{"compound": "Si0.5Ge0.5(100) 2×1 with a single F bonded to each dimer atom", "system": "etch step (*Ge)SiF3 + HF(g) → *GeH + SiF4(g) (HF breaking the last Si-Ge back bond; once the site has reacted with 2 F2), starting geometry around one Si atom: Si-F bonds of 1.56, 1.59 and 1.59 Å, Si-Ge bond of 2.36 Å, in a cell of 1.22 nm²", "method": "HSE06-D3(BJ)//r²SCAN+rVV10", "remark": "not checked against measurements; one random arrangement of the alloy; other bonds change too", "E_rxn, isolated reactants to isolated products [eV]": -1.08, "energy of the adsorbed products relative to the separated reactants, before desorption [eV]": -1.50, "E_des of the gaseous product [eV]": 0.42}
{"compound": "the reaction Ni(EtCp)2* → Ni(cyclo[C(CHCH3)CHCHCHCH])(EtCp)* + H* on Ni-terminated δ-Ni2Si(100) (axes b < a < c)", "method": "optB88-vdW//rev-vdW-DF2", "remark": "the same calculation in rev-vdW-DF2 missed its lab check", "activation energy from the adsorbed reactant [eV]": 0.68, "E_a,app (from the gas-phase reactant) [eV]": -1.42}
{"compound": "the reaction CH3CH(CH3)O* → CH3C(CH3)O* + H* on Ir(111)", "method": "optB88-vdW//rev-vdW-DF2", "remark": "the same calculation in rev-vdW-DF2 missed its lab check", "activation energy from the adsorbed reactant [eV]": 0.28}
{"compound": "B1 MgO", "system": "S_{O} center, uncharged defects at 1E20/cm3, 300 K, relaxation-time approx.", "method": "r²SCAN + T-matrix and Boltzmann transport", "remark": "this method missed its lab check", "frequency up to which the spectral thermal conductivity integrates to 50% of κ_lat [THz]": 5.5, "phonon mean-free-path threshold below which 50% of heat conduction occurs [nm]": 40}
{"compound": "[WO2F2(OH)(H2O)]⁻ anion in water", "system": "singlet with a distorted octahedral ligand arrangement", "method": "B3LYP-D4/C-PCM with no outer waters", "length of the shortest W–F bond [Å]": 1.952, "longest W–F bond length [Å]": 2.014, "shortest bond length from W to oxo [Å]": 1.739, "longest bond length from W to oxo [Å]": 1.748, "W–OH bond length [Å]": 1.947, "r(W–O_water) [Å]": 2.417}
{"compound": "single gas-phase pair of neutral H and S atoms", "system": "energies in the center-of-mass system, classical scattering by the repulsive branch of the lowest state identified", "method": "scalar-relativistic PBE0", "remark": "not checked against measurements", "transport cross-section σ_tr at E = 100 eV [Å²]": 0.737, "transport cross-section σ_tr at E = 300 eV [Å²]": 0.285, "transport cross-section σ_tr at E = 1000 eV [Å²]": 0.0786, "transport cross-section σ_tr at E = 3000 eV [Å²]": 0.0201}
{"compound": "SiMe3Cl adsorbed on amorphous HfO2 with 6.7 OH per nm²", "system": "coverage 0.84 per nm², intact", "method": "rev-vdW-DF2//r²SCAN+rVV10", "remark": "not checked against measurements; one small patch, and a learned potential made the glass", "ΔE_ads (negative means binding) [eV]": -0.72}
{"compound": "gas-phase ligand exchange TiCpCl3 + AlH3 → TiHCpCl2 + AlH2Cl", "method": "transition-state theory with Eckart tunneling on PBE0-D3(BJ)//ωB97X-D3(BJ)", "remark": "not checked against measurements; in ωB97M-V at 300 °C it's limited by collisions, so only an upper bound; overstated, as the saddle lies below the reactants", "log10 k at 100 °C (high-pressure limit, k in cm³ molecule⁻¹ s⁻¹)": -9.4, "log10 k at 200 °C (high-pressure limit, k in cm³ molecule⁻¹ s⁻¹)": -9.3, "log10 k at 300 °C (high-pressure limit, k in cm³ molecule⁻¹ s⁻¹)": -9.3, "log10 k at 400 °C (high-pressure limit, k in cm³ molecule⁻¹ s⁻¹)": -9.5}
{"compound": "In-Ga-Zn oxide (amorphous, 10:1:1 metal atomic ratio)", "system": "H atom (neighbours In at 1.85 Å (which has 4 O), In at 2.01 Å (4 O); nearest O at 2.58 and 2.63 Å) at an O vacancy holding one H (charge +1; as H on metal; the missing O was bonded to 4 In; nearest metals In at 2.2 Å, In at 2.2 Å, In at 2.5 Å, In at 3.1 Å and Zn at 3.4 Å)", "method": "r2SCAN", "remark": "such values missed their lab check, which had only other elements; a learned potential made the glass", "²H QCC (C_Q) [MHz]": 0.051, "EFG asymmetry parameter η": 0.41}
{"compound": "gas-phase protolysis CoCp(CO)2 + HCOOH → Co(HCOO)(CO)2 + CpH", "method": "r²SCAN-D4//ωB97X-D3(BJ)", "remark": "the same calculation in ωB97M-V missed its lab check on activation energies", "ΔH‡ (298 K, singlet path, vs. separated reactants) [kJ/mol]": 136.0}
{"compound": "gallium arsenide GaAs", "space_group": "F-43m, No. 216", "system": "uniaxial deformation normal to the (110) planes, Poisson effect suppressed", "method": "r2SCAN", "volume change at 1.2% tensile strain [%]": 1.2, "volume change at 3% tensile strain [%]": 3.0, "volume change at 6% tensile strain [%]": 6.0, "volume change at 9% tensile strain [%]": 9.0, "volume change at 12% tensile strain [%]": 12.0, "volume change at 15% tensile strain [%]": 15.0}
{"compound": "monoclinic ZrO2", "space_group": "P21/c", "system": "Rh on Zr's site, in its lowest form at each charge", "method": "HSE06", "remark": "not checked against measurements", "lowest diagonal component of the elastic dipole tensor in its principal axes, for charge state -1 and a Fermi level at the valence band edge (positive if it swells the crystal) [eV]": -8.4, "intermediate principal value of the elastic dipole tensor (positive = expansive) for charge state -1, Fermi level at the VBM [eV]": -2.5, "most positive principal value of the elastic dipole tensor for charge state -1, Fermi level pinned at the VBM (positive for an expansive defect) [eV]": 4.1}
{"compound": "cubic O3Y2", "system": "F_{O} center, charge 0, spin 1/2, about C1 symmetry, nucleus: Y with 6 O at 2.24 to 2.37 Å, 3.72 Å from the atom with the most spin", "method": "HSE06", "remark": "this charge is never the stable one", "∫(ρ↑ − ρ↓) dV over the atom's Voronoi cell [electrons]": 0.124, "l = 0 projected spin population in the atom's PAW sphere [electrons]": 0.005, "p contribution to the site's PAW-sphere spin magnetisation [electrons]": 0.020, "d-projected spin magnetization within the atom's PAW sphere [electrons]": 0.057, "N_f↑ − N_f↓ in the atom's PAW sphere [electrons]": 0.004}
{"compound": "gaseous Co(acac)3⁺", "system": "cation of: tris(acetylacetonato)cobalt", "method": "ωB97M-V//ωB97X-D3(BJ)", "2S+1 (ground state)": 2}
{"compound": "In-Ga-Zn oxide (amorphous, 2:1:1 metal atomic ratio)", "system": "In atom (bonded to 6 O; 2.79 Å from the defect) at interstitial H (charge +1; as a hydroxyl; nearest metals In at 2.6 Å, In at 2.8 Å, Ga at 2.8 Å, In at 2.9 Å and Ga at 3.1 Å)", "method": "r2SCAN", "remark": "such values missed their lab check, which had only other elements; a learned potential made the glass", "¹¹⁵In nuclear quadrupole coupling constant (C_Q) [MHz]": 131, "EFG asymmetry parameter η": 0.45}
{"compound": "electron-impact dissociative attachment of Ta(SiH3)Cl4 gas forming Ta(SiH3)Cl3 and Cl⁻", "method": "B2GP-PLYP-D3(BJ)//ωB97X-D3(BJ)", "remark": "not checked against measurements", "thermochemical threshold E_th(0 K) [eV]": 0.46}
{"compound": "the gas-phase reaction SiCl3(CH2CH2CH3) + SiH3OSiOSiH3 → SiCl(OSiH3)2(SiCl2(CH2CH2CH3))", "system": "second reactant: a molecular model of a twofold Si, which is a silylene; surface modeled: silica", "method": "ωB97X-D3(BJ)", "activation entropy at 298 K and 1 bar relative to the separated reactants on the singlet surface [J/(mol K)]": -187.2, "zero-point vibrational energy contribution to the enthalpy of activation from separated reactants along the singlet path [kJ/mol]": 2.4}
{"compound": "gaseous ZrCl3I", "system": "name: trichloroiodozirconium", "method": "ωB97X-D3(BJ)", "Zr partial atomic charge (Hirshfeld) [e]": 0.56, "Hirshfeld charge q(Cl) per atom [e]": -0.16, "I partial atomic charge (Hirshfeld) [e]": -0.09}
{"compound": "α-Al2O3(0001) (hydroxylated, bridging OH: 15.3 nm⁻²)", "system": "band of the bend of OH bonded to two Al (one mode per cell) at the reacting site after the step O-HfCl3* + H2O → O-HfCl2(OH)* + HCl (earlier: HfCl4 binds at O-H and loses Cl as HCl), 1.4 nm² supercell", "method": "rev-vdW-DF2", "remark": "not checked against measurements; the product may have lower forms", "infrared band strength per cell for out-of-plane polarisation [km/mol]": 14}
{"compound": "gas-phase reaction MnCp2 → MnCp + Cp", "method": "a collision-limit estimate on ωB97M(2)//PBE0-D3(BJ)", "remark": "not checked against measurements; a ground state's spin is unsure", "upper-bound log10 k(p→∞) at 200 °C, with k in s⁻¹": -14.4, "upper-bound log10 k(p→∞) at 300 °C, with k in s⁻¹": -8.7, "upper-bound log10 k(p→∞) at 400 °C, with k in s⁻¹": -4.7}
{"compound": "amorphous TiO2 with 4.1×10¹⁴ OH/cm²", "system": "reaction O-H* + MoCl5 → O-MoCl4* + HCl at a full inhibitor layer of 3-hexyne (bound by hexyne + H* → C6H11*; 2.7 per nm²), 1.46 nm² surface unit cell", "method": "HSE06-D3(BJ)//r²SCAN+rVV10", "remark": "not checked against measurements; from a constrained structure, not a true saddle; one patch of a glass that a learned potential made", "ΔE_TS (vs. separated reactants) [eV]": -0.59, "activation energy from the adsorbed state [eV]": 0.71, "ΔE_TS = E_TS(with inhibitor) − E_TS(without inhibitor), best site on each surface [eV]": 0.53}
{"compound": "single gas-phase pair of neutral Co and Cu atoms", "system": "interaction energy as a fraction of the bare internuclear repulsion, lowest state identified", "method": "scalar-relativistic r²SCAN", "remark": "not checked against measurements", "ratio of the interatomic potential to the unscreened nuclear Coulomb repulsion at 0.25 Å": 0.184, "ratio of the interatomic potential to the unscreened nuclear Coulomb repulsion at 0.3 Å": 0.143, "ratio of the interatomic potential to the unscreened nuclear Coulomb repulsion at 0.35 Å": 0.114, "ratio of the interatomic potential to the unscreened nuclear Coulomb repulsion at 0.4 Å": 0.0897, "ratio of the interatomic potential to the unscreened nuclear Coulomb repulsion at 0.45 Å": 0.0689, "ratio of the interatomic potential to the unscreened nuclear Coulomb repulsion at 0.5 Å": 0.0535}
{"compound": "otherwise H-passivated (111) surface of Si", "system": "band of the Si-H stretch of SiH bonded to three Si (2 modes per cell) at the reacting site before the step SiH2Cl2(g) → SiHCl2* + H* (at two neighbouring top atoms (bare Si and bare Si)), 1.2 nm² supercell", "method": "r²SCAN+rVV10", "remark": "not checked against measurements; this method's intensities are noisy on Si and Ge, and weak ones by twofold or more", "infrared band strength per cell for out-of-plane polarisation [km/mol]": 27}
{"compound": "amorphous gallium zinc oxide with an atomic Ga:Zn ratio of 2:1", "system": "O atom (bonded to 3 Ga; 3.89 Å from the defect) at interstitial H (charge -1; as a hydroxyl; nearest metals Ga at 2.5 Å, Ga at 2.5 Å, Zn at 2.9 Å, Ga at 3.0 Å and Ga at 3.2 Å)", "method": "LAK on r²SCAN geometries", "remark": "such values missed their lab check; a learned potential made the glass; metals trap two of the electrons, and in HSE06 such forms are almost never as stable as charge +1; includes a lasting rearrangement of the glass", "¹⁷O quadrupolar coupling constant C_Q [MHz]": 4.64}
{"compound": "substitutional Mg at the Co site 4.1 Å below the Al/Co-terminated CoAl(110) surface", "method": "BEEF-vdW on rescaled rev-vdW-DF2 geometries", "remark": "the same calculation in rev-vdW-DF2 missed its lab check on pure metals", "substitution energy ΔE_sub (Mg source: solid Mg, Co sink: bulk ferromagnetic Co) [eV]": 2.39}
{"compound": "amorphous form of InGaZnO4", "system": "In atom (neighbours O at 2.15, 2.18, 2.19, 2.28, 2.29 and 2.34 Å; nearest metal Ga at 3.28 Å; 4.48 Å from the defect) at an O vacancy holding two H (charge +1; as one H on metal and a hydroxyl; the missing O was bonded to 1 In and 2 Ga; nearest metals Ga at 2.0 Å, Ga at 2.2 Å, In at 2.3 Å, Zn at 2.9 Å and Zn at 3.0 Å)", "method": "LAK on r²SCAN geometries", "remark": "not checked against measurements; a learned potential made the glass; it may ionize in a larger cell; the isotropic part lacks core polarization; this form is never the stable one in HSE06", "a_iso(¹¹⁵In) [MHz]": 125, "¹¹⁵In hyperfine coupling tensor principal component (smallest in magnitude) [MHz]": 124, "¹¹⁵In A-tensor principal value (middle by absolute value) [MHz]": 124, "¹¹⁵In hyperfine coupling tensor principal component (largest in magnitude) [MHz]": 126}
{"compound": "iridium cluster (n = 4) on a monolayer MoSe2 support", "system": "lowest-energy structure found, unreacted with the surface", "method": "rev-vdW-DF2", "remark": "the same calculation in r2SCAN+rVV10 missed its lab check", "E_f/atom, referenced to the bulk metal [eV]": 3.20, "average energy per atom needed to remove all atoms of the cluster from the surface to vacuum as free atoms [eV]": 4.50}
{"compound": "hydroxylated (101) face of α-cristobalite SiO2 with 4.9 OH nm⁻² present as single silanols", "system": "band of the bend of OH bonded to Si (the 2nd highest in wavenumber of 3 such; one mode per cell) at the reacting site after the step Mo(CO)6 → Mo(CO)5* + CO, 1.6 nm² supercell", "method": "PBEsol", "remark": "not checked against measurements; the product may have lower forms", "infrared band strength per cell for out-of-plane polarisation [km/mol]": 5.8}
{"compound": "molybdenum nitride Mo2N", "space_group": "I41/amd, No. 141", "system": "Ta_{i} migration", "method": "RPBE on r²SCAN geometries", "remark": "not checked against measurements; the host's order may not be its lowest; the perfect host can distort, which makes this less sure; the ideal crystal is unstable in this method; the whole cell distorts, so it may depend on the cell's size; a lower, rearranged form of the interstitial may be missing", "E_int − E_min, with E_int for the true interstitial and E_min for the lowest-energy form, on a host site [eV]": 0.61}
{"compound": "wurtzite GaN", "space_group": "P63mc", "system": "interstitial O, charge -2, no free-carrier scattering, 1e20 defects/cm³", "method": "HSE06 (partly with r²SCAN force constants) + T-matrix and Boltzmann transport", "remark": "the same calculation in r2SCAN missed its lab check on dopants that give free carriers; the defect's scattering is probably a little low", "mode-averaged phonon-defect scattering rate at 1 THz with only the interatomic force constants (IFCs) perturbed [ns⁻¹]": 0.23, "mode-averaged phonon-defect scattering rate at 1.5 THz with only the interatomic force constants (IFCs) perturbed [ns⁻¹]": 1.2, "mode-averaged phonon-defect scattering rate at 2 THz with only the interatomic force constants (IFCs) perturbed [ns⁻¹]": 4.1, "mode-averaged phonon-defect scattering rate at 3 THz with only the interatomic force constants (IFCs) perturbed [ns⁻¹]": 34, "mode-averaged phonon-defect scattering rate at 4 THz with only the interatomic force constants (IFCs) perturbed [ns⁻¹]": 92, "mode-averaged phonon-defect scattering rate at 6 THz with only the interatomic force constants (IFCs) perturbed [ns⁻¹]": 74}
{"compound": "the reaction Ti(N(CH3)2)* → Ti* + N(CH3)2* on Al-terminated γ-TiAl(110)", "method": "rev-vdW-DF2", "remark": "this method missed its lab check", "activation energy from the adsorbed reactant [eV]": 1.03}
{"compound": "interstitial O solute at the θ-CuAl2 symmetric tilt grain boundary with boundary plane (101) and tilt axis [010]", "system": "1.08 solute atoms/nm²", "method": "PBEsol", "remark": "not checked against measurements; a lower structure of the clean boundary exists", "most-stable-site segregation energy, bulk CuAl2 same-site reference, negative when bound [eV]": -0.51}